First-principles data

Compound	Symmetry	System	Method	Remark	Result
ScInGa2Al3N7	Cm	-	r2SCAN	-	orientationally averaged effective hole mass (harmonic average) 1.142 mₑ; mixing energy relative to ScGa3Al3N7 and ScIn3Al3N7 in the Cm structure 3.146 meV/atom
MgHfO3 (magnesium hafnate)	R-3	-	mTASK	doubtful	orientationally averaged effective hole mass (harmonic average) 1.859 mₑ
Sn2Ge3SeTe4	R3m	-	r2SCAN	-	orientationally averaged effective hole mass (harmonic average) 0.417 mₑ
HfSnS4	P21/m	-	r²SCAN+D3(BJ)	-	orientationally averaged effective hole mass (harmonic average) 0.788 mₑ
Cu2GeO3	Cc	-	vdW-DF2	doubtful: the gap is so narrow that the bands may be inverted	orientationally averaged effective hole mass (harmonic average) 4.375 mₑ
Ca4MgTe5	Immm	-	PBEsol	-	orientationally averaged effective hole mass (harmonic average) 0.336 mₑ; G_VRH 25.59 GPa; polycrystalline Young's modulus (Hill) 63.79 GPa; highest Γ-point phonon frequency of the simulation cell 214.2 cm^-1; Poisson's ratio νH in the Hill approximation 0.246; isotropic aggregate VP 4.100 km/s
WMo2Se4Te2	Cm	isolated sheet, 1 monolayer	r2SCAN	-	orientationally averaged effective hole mass (harmonic average) 0.599 mₑ
SrO4Cl2	Ccce	isolated sheet, 2 layers thick	vdW-DF3-opt2	-	orientationally averaged effective hole mass (harmonic average) 3.032 mₑ